## Ti(0001) + 0.8 I nm⁻² (terrace), etch step *TiI2 + *I → TiI3(g) (the Ti is an adatom, and takes I from the terrace), periodic surface cell, 1.19 nm² in area
r2SCAN+rVV10 results
remark: r2SCAN+rVV10's magnetism here may be an artefact
r(Ti-I) at the TS, bond formed: 3.21 Å
Ti-I distance at the transition state, a bond that the reaction breaks, shorter of two: 3.18 Å
r‡(Ti-I), longer of two cleaved bonds: 4.39 Å
lower limit of the imaginary vibrational frequency at the transition state: 28 cm-1